With AM05+U, we obtain for zinc on the aluminum site in YAB (YAl3B4O12) (1/6 substitution) a total spin magnetic moment of the cell of 0.998 μ_B and a largest local magnetic moment (spin contribution) of 0.127 μ_B.
Calculations on iron on the silicon site in Mg2 O4 Si1 [P-3m1] (1/6 substitution) with MS2 yield a total spin magnetic moment of the cell of 2 μ_B and a largest local magnetic moment (spin contribution) of 1.497 μ_B.
With DFT-PBEsol, we obtain for sulfur on the arsenic site (next to 2 B) in As4 B1 Ga1 In2 [Pmm2] (1/16 substitution) (remark: doubtful: the moment doesn't fit the electron count, so bands are partly filled on this k-mesh) a total spin magnetic moment of the cell of 0.630 μ_B and a largest local magnetic moment (spin contribution) of 0.159 μ_B.
With DFT-PBEsol, we obtain for P substituting for Sn in half-Heusler TaCoSn [F-43m] (1 in 8) (remark: doubtful: the moment doesn't fit the electron count, so bands are partly filled on this k-mesh) a total spin magnetic moment of the cell of 0.720 μ_B and a largest local magnetic moment (spin contribution) of 0.076 μ_B.
With rev-vdW-DF2, we obtain for iridium on the calcium site in B1 CaO (1/16 substitution) a total spin magnetic moment of the cell of 1 μ_B and a largest local magnetic moment (spin contribution) of 0.717 μ_B.
Calculations on neutral nitrogen on the aluminum site (next to 4 P) in Al2 Ga2 N1 P3 [P3m1] (32-atom supercell) with DFT (LDA) yield a total spin magnetic moment of the cell of 0.000 μ_B and a largest local magnetic moment (spin contribution) of 0.000 μ_B.
With DFT-HSE06, we obtain for Al1 Mn1 [Pm-3m] (remark: doubtful) a total spin magnetic moment of the cell of 56.54 μ_B.
With r2SCAN-L, we obtain for iron on the vanadium site in ilmenite-type CuVO3 [R-3] (1/8 substitution) a total spin magnetic moment of the cell of 3 μ_B and a largest local magnetic moment (spin contribution) of 3.689 μ_B.
With DFT-PBEsol, we obtain for selenium on the chlorine site in PbFCl-type CaHCl [P4/nmm] (1/16 substitution) a total spin magnetic moment of the cell of 1 μ_B and a largest local magnetic moment (spin contribution) of 0.470 μ_B.
Calculations on Ru substituting for Bi in Bi4Ge3O12 [I-43d] (1 in 8) with DFT-r2SCAN yield a total spin magnetic moment of the cell of 1 μ_B and a largest local magnetic moment (spin contribution) of 0.687 μ_B.
Calculations on tin on the indium site (next to 3 P and 1 Sb) in Ga1 In3 P2 Sb2 [P3m1] (with 8.33% tin) with BLYP (remark: doubtful: the moment doesn't fit the electron count, so bands are partly filled on this k-mesh) yield a total spin magnetic moment of the cell of 0.538 μ_B and a largest local magnetic moment (spin contribution) of 0.097 μ_B.
Calculations on sulfur on the oxygen site (site 1 of 3) in Cd2 Mn3 O8 [C2/m] (1/16 substitution) with DFT-r2SCAN (remark: not the ground state) yield a total spin magnetic moment of the cell of 18 μ_B and a largest local magnetic moment (spin contribution) of 2.729 μ_B.
With DFT-PBEsol, we obtain for silver on the lead site (8-fold site) in orthorhombic perovskite PbZrO3 [Pbam] (1/8 substitution) (remark: doubtful) a total spin magnetic moment of the cell of 0.486 μ_B and a largest local magnetic moment (spin contribution) of 0.110 μ_B.
With PBEsol+SOC, we obtain for niobium on the germanium site in MgGeO3 ilmenite (1/8 substitution) a total spin magnetic moment of the cell of 0.984 μ_B, a largest local magnetic moment (spin contribution) of 0.638 μ_B and a maximum on-site orbital magnetic moment (absolute value) of 0.006 μ_B.
With DFT-HSE06, we obtain for a neutral vacant gallium site in Cu2 Ga1 Mn1 Se4 [I-42m] (32-atom supercell) a total spin magnetic moment of the cell of 13 μ_B and a largest local magnetic moment (spin contribution) of 4.389 μ_B.
Calculations on a neutral vacant nitrogen site (site 7 of 8) in Al1 Ga6 In1 N8 [P3m1] (48-atom supercell) with r2SCAN+D4 (remark: doubtful: the moment doesn't fit the electron count, so bands are partly filled on this k-mesh) yield a total spin magnetic moment of the cell of 0.520 μ_B and a largest local magnetic moment (spin contribution) of 0.031 μ_B.
Calculations on silver on the titanium site in ramsdellite TiO2 (1/8 substitution) with DFT-r2SCAN yield a total spin magnetic moment of the cell of 1 μ_B and a largest local magnetic moment (spin contribution) of 0.318 μ_B.
With DFT-r2SCAN, we obtain for P substituting for S (2-fold site) in PtGeS2Se [C2/m] (8.33% P) a total spin magnetic moment of the cell of 1 μ_B and a largest local magnetic moment (spin contribution) of 0.449 μ_B.
With r2SCAN+rVV10, we obtain for arsenic on the silicon site (site 1 of 4) in ordered Ge0.75Si0.25 [P3m1] (1/12 substitution) (remark: doubtful) a total spin magnetic moment of the cell of 0.250 μ_B and a largest local magnetic moment (spin contribution) of 0.022 μ_B.
With DFT-HSE06, we obtain for arsenic on the selenium site (next to 1 Mn and 2 P) in Mn1 P1 Se4 [C2/m] (1/24 substitution) a total spin magnetic moment of the cell of 15.53 μ_B and a largest local magnetic moment (spin contribution) of 3.630 μ_B.
With DFT-PBEsol, we obtain for a neutral bromine interstitial in As4 Br1 K1 O6 [P6/mmm] (36-atom supercell) a total spin magnetic moment of the cell of 1 μ_B and a largest local magnetic moment (spin contribution) of 0.373 μ_B.
Calculations on nickel on the scandium site in thortveitite (Sc2Si2O7) [C2/m] (1/6 substitution) with LDA+U yield a total spin magnetic moment of the cell of 3 μ_B and a largest local magnetic moment (spin contribution) of 2.040 μ_B.
Calculations on aluminum on the tantalum site in ferroelectric LiTaO3 (1/8 substitution) with DFT-r2SCAN yield a total spin magnetic moment of the cell of 2 μ_B and a largest local magnetic moment (spin contribution) of 0.511 μ_B.
With DFT-HSE06, we obtain for a neutral vacant phosphorus site in In1 P1 Sr1 [P3m1] (27-atom supercell) (remark: doubtful) a total spin magnetic moment of the cell of 0.250 μ_B and a largest local magnetic moment (spin contribution) of 0.013 μ_B.